crystal & space group & method & remark & formation energy [eV/atom] & experiment \\
\hline
cuprite red copper oxide & - & GGA-PBEsol & - & -0.38 & formation enthalpy = -167.5 kJ/mol (298 K) \\
LaCoBC & P4/nmm & GGA-PBEsol & - & -0.21 & - \\
ScZn2Ga2 & I4/mmm & LDA & doubtful: it includes the strain energy of another functional's geometry & -0.37 & - \\
Pd6MgIn & Cmmm, orthorhombic & WC & doubtful: it includes the strain energy of another functional's geometry & -0.46 & - \\
TiNb2Si3Ge3 & C2 & HSE & - & -0.50 & - \\
ZrTaW4 & P63mc & vdW-DF-cx & - & -0.01 & - \\
MgSc5Cu4Ni2 & Cm, monoclinic & r²SCAN & - & -0.31 & - \\
BaScAuSe3 & P21/m, monoclinic & LDA & doubtful: it includes the strain energy of another functional's geometry & -1.43 & - \\
LuAlF6 & Fm-3m, cubic & PBEsol+D3(BJ) & - & -3.96 & - \\
CuGePS & R3m, rhombohedral & r²SCAN+rVV10+SOC & doubtful: it includes the strain energy of another functional's geometry & -0.32 & - \\
Rh2AgZn3 & P4/mmm, tetragonal & GGA-PBEsol & - & -0.31 & - \\
Mg2Ru2Sn & P4/mbm, tetragonal & GGA-PBEsol & - & -0.05 & - \\